First-principles data

r²SCAN+rVV10 gives the band of the bend of OH bonded to Si (mixed with the Si-O stretch of OH bonded to Si; the 2nd highest in wavenumber of 3 such; 2 modes per cell) on a-SiO2 terminated by OH at an areal density of 4.1 nm⁻² (1.5 nm² cell) (remark: such values missed their lab check in r2SCAN+rVV10; one small patch, and a learned potential made the glass) a harmonic wavenumber (intensity-weighted mean) of 991 cm-1. r²SCAN+rVV10 gives the band of the Mo-N stretch of N bonded to Mo and Si (mixed with the Si-N stretch of N bonded to Mo and Si; twist of NH2 bonded to two Si; one mode per cell) at the reacting site before the step N-MoF5* + N2H4 → N-MoF4(NHNH2)* + HF (earlier: MoF6 binds at N-H and loses F as HF; one surface proton had also moved) on β-Si3N4(0001) with 6.0 NH2/nm² and 6.0 NH/nm² (1.5 nm² cell) (remark: such values missed their lab check in r2SCAN+rVV10) a harmonic wavenumber of 1108 cm-1. HSE06 at r²SCAN's lattice predicts that Cd on Ga's site next to Si on Ga's site in wurtzite GaN (P63mc) (charge 0, C1 symmetry, local vibrational mode: the 2nd highest of 10 found about its light atoms, mainly a stretch of N-Si) (remark: the defect has a further local mode, which wasn't calculated; may lie within the host's longitudinal optical band) has a harmonic wavenumber of 787 cm-1. RPBE at r²SCAN's lattice predicts that the complex formed by a vacancy on the As sublattice and As-site N in GaAs (gallium monoarsenide) (charge +1, C1 symmetry, local vibrational mode: the 2nd highest of 3) (remark: the cell may be too small) has a harmonic wavenumber (64-site cell, one k-point) of 436 cm-1. GGA-PBEsol predicts that the band of the bend of OH bonded to Si (mixed with the Si-O stretch of OH bonded to Si; 2 modes per cell) at the reacting site before the step O-H* + Hf(NEtMe)4 → O-Hf(NEtMe)3* + HNEtMe on Si(100)-(2×1) with coadsorbed OH and H (one pair per dimer, all OH along one edge of the dimer row) (1.2 nm² cell) has a harmonic wavenumber (intensity-weighted mean) of 882 cm-1. r²SCAN+rVV10 predicts that the band of the rock of CH3 bonded to C (mixed with the twist of CH2 bonded to Al and C; wag of CH2 bonded to Al and C; the lower in wavenumber of 2 such; 4 modes per cell) at the reacting site after the step O-H* + AlEt3 → O-AlEt2* + C2H6 on hydroxylated monoclinic HfO2(-111), with 2.3 terminal OH and 2.3 bridging OH per nm² (1.3 nm² cell) (remark: such values missed their lab check in r2SCAN+rVV10; the product may have lower forms) has a harmonic wavenumber (intensity-weighted mean) of 944 cm-1 and a harmonic wavenumber with D in place of H of 697 cm-1. GGA-PBEsol gives the band of the antisymmetric N-C stretch of CH3 bonded to N (3 modes per cell) at the reacting site after the step O-H* + Hf(NMe2)4 → O-Hf(NMe2)3* + HNMe2 on Ge(100)-(2×1), with one OH and one H on each dimer, and every OH on the same side of the row (1.3 nm² cell) (remark: another conformer than in r2SCAN+rVV10; the product may have lower forms) a harmonic wavenumber (intensity-weighted mean) of 1172 cm-1. r²SCAN+rVV10 gives the band of the wag of CH2 bonded to C and Ir (mixed with the rock of CH3 bonded to C; one mode per cell) at the reacting site before the step ZnEt* → Zn* + Et* (earlier: ZnEt2 dissociates at its bond to Et) on Ir(111) with no preadsorbed species (1.0 nm² cell) (remark: such values missed their lab check in r2SCAN+rVV10; noisy force constants) a harmonic wavenumber of 1161 cm-1 and a harmonic wavenumber with D in place of H of 930 cm-1. RPBE at r²SCAN's lattice predicts that the complex formed by O-site N and O-site F in A-lanthanum sesquioxide (charge 0, at a 6-fold site of O and a 4-fold site of O, Cs symmetry, local vibrational mode: the only one) (remark: its lab check passed, but had no case like this; may lie within the host's longitudinal optical band) has a harmonic wavenumber of 558 cm-1. GGA-PBEsol predicts that the band of the Si-H stretch of SiH2 bonded to two O (the higher in wavenumber of 2 such; one mode per cell) at the reacting site after the step O-H* + O-SiH2(NEt2)* → (O)2SiH2* + HNEt2 (earlier: SiH2(NEt2)2 binds at O-H and loses NEt2 as HNEt2) on a-InGaZnO4 terminated by OH at an areal density of 6.9 nm⁻² (1.2 nm² cell) (remark: such values missed their lab check in r2SCAN+rVV10; one small patch, and a learned potential made the glass; the product may have lower forms) has a harmonic wavenumber of 2142 cm-1. r²SCAN+rVV10 gives a gain peak (mostly the antisymmetric C-H stretch of CH3 bonded to Si; the higher in wavenumber of 2 such) in the infrared difference spectrum (after less before, reacting groups only, field normal to the surface, 20 cm-1 line width) of the step O-H* + SiMe3(NMe2) → O-SiMe3* + HNMe2 on hydroxylated alpha-Al2O3 (1-102) carrying 4.1 × 10¹⁴ terminal and 4.1 × 10¹⁴ bridging OH per cm² (1.2 nm² cell) (remark: such values missed their lab check in r2SCAN+rVV10; the product may have lower forms) a harmonic wavenumber of 3089 cm-1. r²SCAN+rVV10 gives a gain peak (mostly the N-H stretch of weakly hydrogen-bonded NH bonded to three Al; the lower in wavenumber of 2 such) in the infrared difference spectrum (after less before, reacting groups only, field normal to the surface, 20 cm-1 line width) of the step O-H* + MoO2Cl2 → O-MoO2Cl* + HCl on (10-10) surface of AlN with one OH group bonded to each outermost aluminum and one hydrogen atom to each outermost nitrogen (0.9 nm² cell) (remark: the product may have lower forms) a harmonic wavenumber of 3348 cm-1. r²SCAN gives the complex formed by O-site N and Ge-site Ga in rutile germanium(IV) oxide (P42/mnm, tetragonal) (charge +4, C1 symmetry, further mode above the host's phonon bands: the highest of 3, largest on an O with 3 Ge as neighbours) a harmonic wavenumber of 907 cm-1. GGA-PBEsol predicts that the band of the bend of CH bonded to two C and Ru (mixed with the skeletal bend at CH bonded to two C and Ru; the 7th highest in wavenumber of 7 such; 10 modes per cell) at the reacting site after the step RuCp2 → Ru(C5H5)* + C5H5* on Ru(0001) with 0.25 ML of O in hcp hollows, (2×2) (1.0 nm² cell) (remark: such values missed their lab check in r2SCAN+rVV10; the product may have lower forms) has a harmonic wavenumber (intensity-weighted mean) of 770 cm-1. rev-vdW-DF2 gives the band of the bend of OH bonded to Hf and three Mg (one mode per cell) at the reacting site after the step O-H* + Hf(NMe2)4 → O-Hf(NMe2)3* + HNMe2 on MgO(111) bearing 13.1 bridging OH per nm² (0.9 nm² cell) (remark: such values missed their lab check in r2SCAN+rVV10; the product may have lower forms) a harmonic wavenumber of 811 cm-1.